F on O's site next to Nb on Hf's site in monoclinic HfO2 in P21/c (charge 0, spin 1, on the O site with 3 Hf at a mean 2.08 Å, about C1 symmetry, nucleus: Nb with 6 O at 2.09 to 2.27 Å and 1 F at 2.22 Å, part of the defect and with the most spin) was studied in r²SCAN on HSE06 geometries (remark: transition-metal guests' couplings missed their lab check; much of the isotropic part may be the PAW potential's error; the PAW potential put a test molecule's isotropic part far off; the orbital term is left out, and may be large; in a test radical the isotropic part was over 25% off the all-electron value), where its isotropic part of the ⁹³Nb hyperfine tensor equals -271 MHz.

Interstitial H (charge -1; 7.4 Å into the Si from the interface; nearest its centre are H at 0.0 Å, Si at 1.7 Å and Si at 2.5 Å) in a stack of Al2O3 on Si(001) was studied in PBEsol on HSE06 geometries (remark: atoms' shifts narrowly missed their lab check; one small model of the interface), where its defect-induced initial-state Si 2p CLS of a single atom at 1.7 Å from the centre of the defect equals -0.44 eV, its defect-induced initial-state Si 2p binding-energy shift averaged over 3 atoms 2.5 Å from the defect center equals -0.35 eV, its defect-induced initial-state Si 2p binding-energy shift averaged over 2 atoms 2.6 Å from the defect center equals -0.47 eV, its defect-induced initial-state Si 2p CLS of a single atom at 2.7 Å from the centre of the defect equals -0.46 eV, its defect-induced initial-state Si 2p CLS of a single atom at 2.8 Å from the centre of the defect equals -0.27 eV and its defect-induced initial-state Si 2p binding-energy shift averaged over 2 atoms 2.9 Å from the defect center equals -0.28 eV.

Within DFT (r2SCAN), Mg-segregated Ru(0001)/wz-AlN(000-1) coincidence interface, N-terminated (substituting on the most open Ru site, one solute atom per 0.76 nm², matched at 4:3 surface cells, rotated by 30°, AlN strained by 0.5% and 0.5%) (remark: not checked against measurements; an idealized interface, with no sites tried inside the AlN) is found to have a solute segregation energy, referenced to a substitutional site in bulk Ru (negative values favour segregation) of -1.82 eV.

Within hybrid DFT (HSE06), the C-Si pair (C_N–Si_N) in beta-N4Si3 in P6_3/m (charge -1, spin 1/2, on the N site with 3 Si at a mean 1.73 Å and the N site with 3 Si at a mean 1.73 Å, about C1 symmetry, nucleus: Si with 4 N at 1.69 to 1.73 Å, 2.99 Å from the atom with the most spin) (remark: this charge is never the stable one; the isotropic part lacks core polarization) is found to have a weakest principal silicon-29 hyperfine coupling of -46.2 MHz, an intermediate-magnitude principal value of the ²⁹Si hyperfine tensor of -46.3 MHz and a ²⁹Si principal hyperfine coupling constant of largest magnitude of -51.4 MHz.